{"compound": "sulvanite-type copper vanadium selenide", "system": "holes", "method": "r2SCAN + spin-orbit coupling", "remark": "The undoped crystal's own electrons and holes change the coefficient by 10 μV/K or more up to 10¹⁸ per cm³ at 900 K, and the second set's often at heavier doping and lower temperature too. Those values hang on the gap, and on giving electrons and holes the same relaxation time. r2SCAN usually makes a gap too narrow. HSE06 gives these bands a gap of 1.69 eV", "(PF/τ)_max (300 K) [×10¹⁰ W/(m K² s)]": 14, "(PF/τ)_max (600 K) [×10¹⁰ W/(m K² s)]": 38, "(PF/τ)_max (900 K) [×10¹⁰ W/(m K² s)]": 54}
{"compound": "KPrPdO3", "space_group": "C2/m", "system": "conduction-band electrons", "method": "r2SCAN + spin-orbit coupling", "remark": "The undoped crystal's own electrons and holes change the coefficient by 10 μV/K or more up to 10¹⁸ per cm³ at 600 K and up to 10¹⁹ at 900 K, and the second set's often at heavier doping and lower temperature too. Those values hang on the gap, and on giving electrons and holes the same relaxation time. r2SCAN usually makes a gap too narrow. In the DFT code and without spin-orbit coupling, HSE06 gives these bands a gap of 2.33 eV", "(PF/τ)_max (300 K) [×10¹⁰ W/(m K² s)]": 26, "(PF/τ)_max (600 K) [×10¹⁰ W/(m K² s)]": 50, "(PF/τ)_max (900 K) [×10¹⁰ W/(m K² s)]": 72}
{"compound": "zeta-vanadium pentoxide", "system": "conduction-band electrons", "method": "r2SCAN + spin-orbit coupling", "(PF/τ)_max (300 K) [×10¹⁰ W/(m K² s)]": 8.5, "(PF/τ)_max (600 K) [×10¹⁰ W/(m K² s)]": 13, "(PF/τ)_max (900 K) [×10¹⁰ W/(m K² s)]": 17}
{"compound": "Ba3ZnO4", "space_group": "R-3c", "system": "holes", "method": "r2SCAN + spin-orbit coupling", "(PF/τ)_max (300 K) [×10¹⁰ W/(m K² s)]": 19, "(PF/τ)_max (600 K) [×10¹⁰ W/(m K² s)]": 35, "(PF/τ)_max (900 K) [×10¹⁰ W/(m K² s)]": 42}